Simulation summary

## VCrMnIr [F-43m]
r2SCAN results
V 3d projected DOS at the Fermi level (states/eV per V atom): 0.84
Cr 3d projected DOS at the Fermi level (states/eV per Cr atom): 0.68
Mn 3d projected DOS at the Fermi level (states/eV per Mn atom): 0.20
Ir 5d projected DOS at the Fermi level (states/eV per Ir atom): 0.45

## Rb2AgPu3O12 [R-3m]
r2SCAN+U results
volume: 17 Å^3/atom

## Co6 Sc1 Sn6 [P6/mmm]
r2SCAN results
magnitude of the Co quadrupole coupling constant: 56.8 MHz
maximum cobalt nuclear quadrupole resonance (NQR) frequency: 11.1 MHz

## C₃H₁₂Li₂N₆O₇S [C2/c]
r2SCAN+rVV10 results
number of electrons in occupied 2p states per C atom: 1.6
occupied C 2p band centre relative to the VBM: -5.71 eV
number of electrons in occupied 2p states per O atom: 4.9
occupied O 2p band centre relative to the VBM: -2.61 eV
number of electrons in occupied 2p states per N atom: 4.2
occupied N 2p band centre relative to the VBM: -4.64 eV

## C₁₂H₁₄N₄ [P1̄]
r2SCAN+rVV10 results
bulk modulus K: 20 GPa

## Mo1 S3 Ti1 [P2₁/m]
HSE06 results
calculated Eg: 0.0 eV

## In1 Ti2 Zn1 [P4/mmm]
r2SCAN results
number of electrons in occupied 3d states per Ti atom: 3.0
normalized first moment of the occupied Ti 3d projected density of states about EF: -1.58 eV
number of electrons in occupied 3d states per Zn atom: 9.9
normalized first moment of the occupied Zn 3d projected density of states about EF: -7.32 eV
number of electrons in occupied 5s states per In atom: 1.3
normalized first moment of the occupied In 5s projected density of states about EF: -6.39 eV

## Au2 Hf1 Zn8 [Immm]
r2SCAN results
spectral width of the hyperbolic regime: 0.00 eV
mean imaginary part of the interband dielectric function from 800 to 2500 nm: 48